Simulation summary

crystal; space group; theory; remark; total energy with respect to the P-3m1 structure [meV atom⁻¹]
GeP; R-3m; HSE06+D3(BJ); doubtful: it includes the strain energy of another functional's geometry; 1.77
lanthanum sesquioxide (La2O3); R-3c; HSE06; doubtful: it includes the strain energy of another functional's geometry; 38.32
Hf2N2Se; Immm; vdW-DF; doubtful: it includes the strain energy of another functional's geometry; 14.84